Simulation summary

We ran r2SCAN on the (010) surface of HfTiN2 in C2/m (13.9 Å film) (remark: doubtful: it includes the strain energy of another functional's geometry) and found that its surface energy σ is 2.91 J/m².